First-principles data

formula; symmetry; system; theory; remark; result
the (110) twin boundary in monoclinic ZrO2; -; -; GGA-PBEsol; "from thin grains and few k-points, so it can be tenths of an eV off; the two grains' band edges are offset, which narrows the gap; a lower structure may exist"; computed band gap 3.77 eV
amorphous SiO2 with 4.1 OH per nm²; -; "reaction C8H11O3Si* + H* → C8H12O3Si at a full inhibitor layer of trimethoxy(phenyl)silane (bound by SiPh(OMe)3 + H* → SiC8H11O2* + CH4O; 2.1 per nm²), 1.45 nm² cell"; transition-state theory on rev-vdW-DF2//r²SCAN+rVV10; "r2SCAN+rVV10 missed its lab check on layers' densities and losses; one patch of a glass that a learned potential made; the reference surface relaxed to a lower form; the slab has a lower form; with estimated vibrations"; "log10 of the net rate per site in s⁻¹, ignoring competing reactions (150 °C) -10.6; log10 of the net rate per site in s⁻¹, ignoring competing reactions (250 °C) -4.9; log10 of the net rate per site in s⁻¹, ignoring competing reactions (350 °C) -1.1; log10 of the net rate per site in s⁻¹, ignoring competing reactions (450 °C) 1.3"
wurtzite gallium nitride; P63mc, No. 186; point defect Ge(N), M_tot = 0 μ_B at q = +5, M_tot = 1 μ_B at q = +4, metastable state at q = +5; HISS; "it has rearranged away from the named sites; the same atoms are lower as another defect; one charge is never the lowest (negative U); an unsure charge correction; such values missed their lab check"; emission width at 0 K (electron capture at charge +5) 0.41 eV
SiH2Cl* dissociation to SiH2* + Cl* at the (110) surface of tungsten; -; -; RPBE//rev-vdW-DF2; not checked against measurements; reaction energy (each species adsorbed separately) -0.55 eV
a-In-Ga-O (cation ratio In:Ga = 1:1); -; "H atom (neighbours Ga at 1.64 Å (which has 4 O), In at 1.80 Å (5 O); nearest O at 2.31 and 2.56 Å) at interstitial H (charge -1; as H on metal; nearest metals Ga at 1.6 Å, In at 1.8 Å, Ga at 3.3 Å, In at 3.3 Å and In at 3.5 Å)"; LAK on r²SCAN geometries; "such values missed their lab check, which had only other elements; a learned potential made the glass; usually not the lowest form at this charge; includes a lasting rearrangement of the glass"; "quadrupole coupling C_Q of ²H 0.109 MHz; field-gradient asymmetry η 0.09"
polar orthorhombic Hf0.5Zr0.5O2 (space group 29) with cation-site Mg at 3.12% and compensating O vacancies on 1.56% of the O sublattice; -; (111) layer under equibiaxial strain of -1%, one Zr16Hf15MgO63 special quasi-random cell, domain-wall-free polarization reversal through the tetragonal phase; r²SCAN+rVV10; -; "mean travel of the anions relative to the cations 0.549 Å; effective charge of an anion over its travel -1.96 e"
AlH2Cl adsorbed on Al-terminated γ-TiAl(110); -; -; rev-vdW-DF2; "this method missed its lab check on binding energies; a bond is so stretched that an adsorbate may be little more than its pieces"; "harmonic free energy of adsorption at 10 Pa (200 °C) -0.82 eV; harmonic free energy of adsorption at 10 Pa (300 °C) -0.56 eV; harmonic free energy of adsorption at 10 Pa (400 °C) -0.31 eV"
Ag4 cluster adsorbed on graphene; -; energetically best arrangement flat on the substrate; r²SCAN+rVV10; the flat form may be barely stable, or a saddle; "shortest Ag-Ag distance within the cluster 2.59 Å; shortest distance to a surface C atom 3.19 Å; net Bader charge on the cluster 0.06 e; net Hirshfeld spin moment on the cluster 0.0 μB; adhesion energy against the free cluster frozen in this shape (positive if bound) 0.75 eV"
oxidation of the Ge–Si bond in the SiGe cluster model Ge(GeH3)(SiH3)(OH)-SiH3 by H2O2 in aqueous solution; -; 3 extra explicit H2O, [etchant] = 1 M, multistep oxidation pathway; r²SCAN-D4/SMD//B3LYP-D4; "this method missed its lab check; the change with temperature is unreliable; ωB97M-V's barriers for Ge and SiGe are far above those from measured etch rates"; log10 of the Eyring rate per bond in s⁻¹ (80 °C, 1 mol/L of etchant) 1.1
Zr-doped rutile TiO2 (1 Zr replacing Ti in 8 formula units); -; stress-free, space group C2/m, the ideal rutile cell's axes a ≤ b; PBEsol on r²SCAN+rVV10 geometries; this method missed its lab check; "optical permittivity along a 6.83; optical permittivity along b 6.83; optical permittivity along c 8.14"
CoSi2; Fm-3m; Re on Co's site; r²SCAN; -; "relaxation volume (192-site supercell) 9.7 Å³; distance from the defect atom to the nearest Si atom 2.35 Å; displacement of the Re defect atom from the center of its site 0.44 Å; Bader charge of the Re defect atom -1.37 e"
silicon (Si); Fd-3m, No. 227; periodically ordered alloy containing 1 B_Si per 16 Si lattice sites, charge-neutral Si15B cell with F-43m symmetry, under [111] uniaxial tensile stress, remaining stresses zero; r²SCAN; -; "volume change (at 1% tensile strain) 0.6 %; volume change (at 2.5% tensile strain) 1.4 %; volume change (at 5% tensile strain) 2.9 %; volume change (at 7.5% tensile strain) 4.6 %; volume change (at 10% tensile strain) 6.3 %; volume change (at 12.5% tensile strain) 8.4 %"
single Mg atom on suspended single-layer 1H-NbS2 with one V_S in the top face; -; at the saddle point for penetration through the sheet; rev-vdW-DF2; -; "height above the sheet's mid-plane 0.08 Å; Bader charge of Mg 1.61 e; Hirshfeld moment of Mg 0.00 μB; net spin moment 0 μB; shortest Mg-S distance 2.36 Å; shortest Mg-Nb distance 3.09 Å"
Pca2₁ HfO2 with 3.12% Sc on cation sites and 1.56% F on anion sites; -; zero stress, single Hf31ScO63F SQS, lowest-energy unconstrained switching path found, 32 f.u. reversed; r²SCAN; not checked against measurements; switching barrier 63.3 meV per formula unit
rs-Al0.75Sc0.25N with 16.7 cation% Y; -; fully relaxed Al28Sc12Y8N48 supercell, one special quasi-random structure; DFT-LDA; not checked against measurements; lattice constant a 4.302 Å
gas-phase elimination of the NH2⁻ anion from NiBr(NH2)⁻ to leave NiBr; -; -; ωB97M-V//ωB97X-D3(BJ); not checked against measurements; dissociation energy at 0 K 4.37 eV